Calculated properties

formula & method & remark & result \\
\hline
crystalline Hf₃NbC₄/a-HfO₂ gate stack, interfacial oxygen 2 nm⁻² & r²SCAN & a learned potential made the glass; this method failed its lab check & effective metal work function 5.027 eV \\
Ta3Os on amorphous Al2O3 & r²SCAN with HSE06 band edges & a learned potential made the glass; doubtful & p-type SBH 4.44 eV \\
TiS₃ (001) covered by FeP₂ (010) & r²SCAN+rVV10 & - & work of separation per unit area 0.27 J/m²; shortest distance across the interface 2.18 angstrom; dipole potential step across the interface 0.19 eV \\
β-(Al₀.₇₅In₀.₂₅)₂O₃/β-AlIn₀.₂₅Ga₀.₇₅O₃ heterostructure (substrate: β-AlIn₀.₂₅Ga₀.₇₅O₃(2̄01)) & a dielectric-dependent hybrid + SOC & this method failed a lab check: barrier for holes & VBO (β-(Al0.75In0.25)2O3 − β-AlIn0.25Ga0.75O3) 0.023 eV \\
NiSi/N-terminated diamond (001) interface & r²SCAN with HSE06 band edges & this method failed its lab check & n-type SBH 3.04 eV; p-type SBH 2.26 eV \\
Ag/Cu interface & r²SCAN & - & γ_int 0.433 J/m²; interfacial work of separation 2.043 J/m² \\
ZnGeAs₂ (101) covered by CuInSe₂ (101), lattice match 2 & r²SCAN+rVV10 & - & work of separation per unit interface area 0.81 J/m²; minimum film–substrate interatomic distance 2.45 angstrom; potential energy step across the interfacial dipole layer 0.04 eV \\
TiS/ZnO (101̄0) interface & r²SCAN & - & specific interfacial energy -0.88 J/m² \\
WSi₂ (001) covered by AlGaN₂ (010) & r²SCAN+rVV10 & an idealized interface; this method failed its lab check & inverse interfacial capacitance density in the optical limit 0.7 m²/F; ΔEOT (frozen ions) 0.2 angstrom \\
MgSiAs₂ (101) covered by KNbO₃ (010) & r²SCAN+rVV10 & - & work of separation per unit area 0.95 J/m²; shortest distance across the interface 1.97 angstrom; dipole potential step across the interface -0.73 eV \\
Be on β-Ga2O3(100) & r²SCAN with HSE06 band edges & this method failed its lab check & n-type SBH -0.21 eV; p-type SBH 4.40 eV \\
R-3m B(11-20) on P-4m2 InGaP2(100) [zincblende (110)] & r²SCAN+rVV10 with HSE06 band edges & - & VBO (B − InGaP₂) 0.59 eV; CBO (B − InGaP₂) 0.86 eV \\
TiPtSn (110) on Cu₃NbS₄ (110) & r²SCAN+rVV10 with HSE06 band edges & - & VBO (TiPtSn − Cu₃NbS₄) 1.04 eV; CBO (TiPtSn − Cu₃NbS₄) -0.34 eV \\
TaN (100) contact to PtSe₂ monolayer & r²SCAN+rVV10 with HSE06 band edges & the sheet didn't stay whole; this method failed a lab check: a barrier's change between two contacts, against spectra & n-type SBH 0.835 eV; p-type SBH 0.906 eV \\
Cr₃Si/InAs (001) interface & r²SCAN with HSE06 band edges & this method failed a lab check: a barrier's change between two contacts on one III–V crystal; this method failed a lab check: a barrier's change between two nitrides or other such compounds on Si or Ge & n-type SBH -0.51 eV; p-type SBH 0.76 eV \\
Pmmn Cu3Sn(021) on Pm-3m Na3OCl(100) & r²SCAN+rVV10 with HSE06 band edges & this method failed a lab check: a barrier's change between two metals on one substrate & n-type SBH 0.42 eV; p-type SBH 3.25 eV \\
CoSi/Si (110) interface, with Ga segregated at the interface & r²SCAN & - & specific interfacial energy 1.58 J/m² \\
InSe (0001) [P6₃/mmc] covered by Na (110) & r²SCAN+rVV10 & this method failed a lab check: work of separation & work of separation per unit area 0.52 J/m² \\
Fm-3m Pt(111) on P-3c1 Mg4Ta2O9(0001) & r²SCAN+rVV10 with HSE06 band edges & this method failed a lab check: a barrier's change between two metals on one substrate & n-type SBH 3.73 eV; p-type SBH 2.15 eV \\
TaRh₃/Si (111) interface & r²SCAN with HSE06 band edges & this method failed its lab check & n-type SBH 0.62 eV; p-type SBH 0.50 eV \\
V/AlGaAs₂ (110) interface & r²SCAN with HSE06 band edges & this method failed a lab check: a barrier's change between two contacts on one III–V crystal; this method failed a lab check: a barrier's change between two nitrides or other such compounds on Si or Ge & n-type SBH 0.66 eV; p-type SBH 1.08 eV \\
TaSe₂ contact to MoSe₂ monolayer & r²SCAN+rVV10 & - & energy per unit area to separate the interface into unrelaxed slabs 0.311 J/m²; equilibrium interlayer distance deq 3.421 angstrom; work function Φ of the contact 5.614 eV; vacuum level change (sheet-covered minus bare surface) -0.205 eV \\
Ge/AlGaAs (Al content 93.75%) heterostructure (substrate: Ge(110)) & HSE06 + SOC & - & VBO (Ge − Al₀.₉₃₇₅Ga₀.₀₆₂₅As) 1.205 eV; calculated band gap of Ge 0.716 eV; calculated band gap of Al₀.₉₃₇₅Ga₀.₀₆₂₅As 1.963 eV \\
TiAl (101) covered by Zr₃GeO₈ (101) & r²SCAN+rVV10 & this method missed its lab check & film's out-of-plane static permittivity 26.5 \\